| Compound | Symmetry | System | Method | Remark | Energy relative to the ferromagnetically initialized state [meV per Co atom] |
|---|---|---|---|---|---|
| TaCo₄Au | No. 216 | ISPIN = 1 | WC | doubtful: it includes the strain energy of another functional's geometry | 30.63 |
| Sc₃Co₂Zn | No. 123 | AFM, alternating (110) planes | hybrid DFT (HSE06) | doubtful | 134.7 |
| NbCo4B2 | Cmmm | no spin | DFT (r2SCAN) | doubtful: it includes the strain energy of another functional's geometry | 120.3 |
| double perovskite La₂CoPtO₆ | - | ISPIN = 1 | DFT-PBEsol | - | 244.9 |
| Hf2CoIn | P4/mmm | spins alternating (110) planes | HISS | doubtful: it includes the strain energy of another functional's geometry | 155.8 |
| CoPt₄ | No. 139 | ISPIN = 1 | RPA@PBEsol | doubtful: it includes the strain energy of another functional's geometry | 468.2 |
| Co₅Pd₂ | No. 71 | AFM, alternating (110) planes | DFT (r2SCAN) | doubtful: it includes the strain energy of another functional's geometry | 292.2 |
| Rb₂CoF₄ | No. 139 | AFM, alternating (110) planes | DFT (r2SCAN) | doubtful: it includes the strain energy of another functional's geometry | 5.59 |